Simulation summary

r2SCAN+U run on triclinic Fe9Ti3O16 [P-1, triclinic] finished: bulk modulus B0 = 168 GPa
r2SCAN+rVV10 run on orthorhombic CuGaSe2 [Pna2_1, orthorhombic] finished: bulk modulus B0 = 72 GPa [experimental value: CuGaSe2 (chalcopyrite, I-42d): bulk modulus = 71 GPa]
r2SCAN run on orthorhombic NiRh2Te2 [Ibam, orthorhombic] finished: bulk modulus B0 = 139 GPa
r2SCAN+rVV10 run on monoclinic Ho4OsTe [P2_1/m, monoclinic] finished: bulk modulus B0 = 60 GPa
r2SCAN run on hexagonal Sc3Mg3Pt2 [P-62m, hexagonal] finished: bulk modulus B0 = 84 GPa
r2SCAN run on Hf2ZrC3 [P-3m1] finished: bulk modulus B0 = 240 GPa
r2SCAN run on orthorhombic ScTi2N2 [Immm, orthorhombic] finished: bulk modulus B0 = 181 GPa
r2SCAN run on monoclinic FeGa7Al24N32 [Cm, monoclinic] finished: bulk modulus B0 = 207 GPa
r2SCAN run on tetragonal NdThPd6 [P4/mmm, tetragonal] finished: bulk modulus B0 = 138 GPa
r2SCAN+rVV10 run on α-Ti3AlC2 finished: bulk modulus B0 = 171 GPa [experimental value: bulk modulus = 156 GPa (MAX phase)]
r2SCAN run on orthorhombic Sc6Co5Ru [Immm, orthorhombic] finished: bulk modulus B0 = 105 GPa
r2SCAN run on orthorhombic Mg3Pd3Au2 [Pbam, orthorhombic] finished: bulk modulus B0 = 120 GPa
r2SCAN+U run on trigonal Ni4Ta2O9 [P-3c1, trigonal] finished: bulk modulus B0 = 192 GPa
r2SCAN run on tetragonal ordered Ta0.75Nb0.25 [P4/mmm, tetragonal] finished: bulk modulus B0 = 196 GPa
r2SCAN run on cubic CeCr2Al20 [Fd-3m, cubic] finished: bulk modulus B0 = 93 GPa
r2SCAN+rVV10 run on tetragonal Sr2TaO4 [I4/mmm, tetragonal] finished: bulk modulus B0 = 150 GPa
PBEsol run on hexagonal Sr5Bi3 [P6_3/mcm, hexagonal] finished: bulk modulus B0 = 30 GPa
r2SCAN run on triclinic Rb8Li8Mg7VO16 [P1, triclinic] finished: bulk modulus B0 = 58 GPa
r2SCAN run on NiAs-type FeSb finished: bulk modulus B0 = 72 GPa
r2SCAN run on tetragonal Fe3Ni12Rh [P4/mmm, tetragonal] finished: bulk modulus B0 = 213 GPa
r2SCAN run on PrCoSb2 [P4/nmm] finished: bulk modulus B0 = 73 GPa
r2SCAN+rVV10 run on Ca3In2Br8 [R-3m] finished: bulk modulus B0 = 16 GPa
r2SCAN+rVV10 run on monoclinic Ga4Sb2S9 [P2_1/m, monoclinic] finished: bulk modulus B0 = 30 GPa
r2SCAN run on orthorhombic AuAsSe [Pnma, orthorhombic] finished: bulk modulus B0 = 56 GPa
r2SCAN+rVV10 run on hexagonal Hf5AgSn3 [P6_3/mcm, hexagonal] finished: bulk modulus B0 = 128 GPa
r2SCAN+rVV10 run on Al2Se2S [Cc] finished: bulk modulus B0 = 37 GPa
r2SCAN run on orthorhombic TaMoN2 [Pmmn, orthorhombic] finished: bulk modulus B0 = 354 GPa
r2SCAN+rVV10 run on chalcopyrite ZnSiAs2 finished: bulk modulus B0 = 80 GPa
PBEsol run on hexagonal Hf6FeGa2 [P-62m, hexagonal] finished: bulk modulus B0 = 128 GPa
r2SCAN run on Cu12GaSi3 [P4/mmm] finished: bulk modulus B0 = 160 GPa
r2SCAN run on cubic Hf2Ni3Al5 [Fm-3m, cubic] finished: bulk modulus B0 = 143 GPa
r2SCAN run on orthorhombic La3Ni2Si3 [Cmcm, orthorhombic] finished: bulk modulus B0 = 65 GPa